Calculations on Sc8Ag2Sn (C2/m) with DFT (r2SCAN) yield a stiffness coefficient c11 of 110 GPa, a stiffness coefficient c12 of 42.5 GPa, a stiffness coefficient c13 of 46.9 GPa, a stiffness coefficient c22 of 105 GPa, a stiffness coefficient c23 of 44.5 GPa and a stiffness coefficient c33 of 132 GPa.
Calculations on ZnAu2Hf (P4/mmm) with DFT (r2SCAN) yield an unscreened plasma frequency of 6.53 eV, a √⟨v_F²⟩ of 8.22 ×10⁵ m/s, a figure of merit ρ_0λ of 9.88 ×10⁻¹⁶ Ω m², a lowest Drude plasma frequency of 5.38 eV, a Drude plasma energy (maximum over directions) of 7.04 eV and a best-axis ρλ of 8.44 ×10⁻¹⁶ Ω m².
With DFT (r2SCAN), we obtain for Ga4Ag3 (C2/m) a heat of formation of 0.07 eV atom⁻¹.
With r²SCAN+rVV10, we obtain for TcNaRbBr6 (P-31c) a d_NN(Tc–Br) of 2.52 Å, a d_NN(Na–Br) of 2.91 Å and a d_NN(Rb–Br) of 3.35 Å.
Calculations on LaPr2NdN4 (P2/m) with DFT (r2SCAN) yield an effective hole mass 2° away from the [10−1] direction of 0.26 mₑ, a hole effective mass along the b axis of 0.54 mₑ and an effective hole mass 2° away from the [101] direction of 0.56 mₑ.
Calculations on Sc4CoNi2Rh (R-3m) with DFT (r2SCAN) yield a position of the reflectivity dip of 510 nm and a reflectivity at the dip wavelength of 37 %.
Calculations on Li6Ir2O7 (P-1) with r²SCAN shifted to the HSE06 gap yield a calculated onset energy in excess of the band gap E_g of 0.06 eV, a direct absorption edge (α = 10 μm⁻¹) of 1.51 eV, an α at 589 nm (direct transitions only) of 11 per μm and an ideal solar cell efficiency η (thickness L = 0.5 μm, direct absorption) of 30.7 %.
Calculations on Ba2GaNbO6 (Fm-3m) with DFT (r2SCAN) yield a Ba 5p electron count per atom (filled states) of 5.9, a centre of gravity of the occupied Ba 5p states with respect to the top of the valence band of -10.05 eV, a Ga 4s electron count per atom (filled states) of 0.5, a centre of gravity of the occupied Ga 4s states with respect to the top of the valence band of -5.95 eV, a Ga 4p electron count per atom (filled states) of 0.8 and a centre of gravity of the occupied Ga 4p states with respect to the top of the valence band of -3.72 eV.
With DFT (r2SCAN), we obtain for GaBiO4 (Cmmm) a CIE L* of 51, a CIELAB a* of 0.00, a b* of 0.00 and a chroma (C*_ab) of 0.00.
Calculations on C9H6CrO3 (P21/m) with r²SCAN+rVV10 yield an energy separation between the two highest valence bands of 0.00 eV.
Calculations on PuPbCsS3 (P2_1/m) with r²SCAN+rVV10 yield a hole effective mass along the b axis of 0.48 mₑ, an effective hole mass 16° away from the [10−1] direction of 18 mₑ and an effective hole mass 7° away from the [101] direction of 44 mₑ.
Calculations on HfOS (P2_13) with DFT (r2SCAN) yield a calculated smallest valence-to-conduction band separation at the same k-point of 4.00 eV and a calculated band gap with SOC of 3.18 eV.